First-principles data

| crystal | symmetry | functional | remark | formation energy per atom [eV atom⁻¹] |
|---|---|---|---|---|
| hexagonal Fe₆In₂B | #189 | HSE06 | - | 0.06 |
| W2Mo3S10 | Cm | rVV10 | - | -0.94 |
| trigonal YScPd₂Ga₂ | #164 | LDA | doubtful: it includes the strain energy of another functional's geometry | -0.90 |
| BaAu3Ge | P4/nmm | vdW-DF3-opt2 | doubtful: it includes the strain energy of another functional's geometry | -0.54 |
| hexagonal MgYTl | #189 | vdW-DF-C09 | doubtful: it includes the strain energy of another functional's geometry | -0.39 |
| orthorhombic BaSnBi₂ | #63 | MACE-MPA-0 (machine-learned potential) | - | -0.43 |
| monoclinic Mg₄CdHgZn₂Se₈ | #6 | PBEsol | - | -0.85 |
| monoclinic K₄NaLiB₂P₄ | #8 | LDA | - | -0.43 |
| monoclinic BaSr₃Ca₄Sn₄ | #6 | PBEsol | - | -0.72 |
| tetragonal HfTiMoCu | #99 | HSE06 | doubtful: it includes the strain energy of another functional's geometry | -0.07 |
| tetragonal CdHg₄SSe₄ | #119 | PET-OMat-S (machine-learned potential) | - | -0.26 |
| monoclinic Rb₂VF₂Cl₄ | #12 | r2SCAN | - | -2.35 |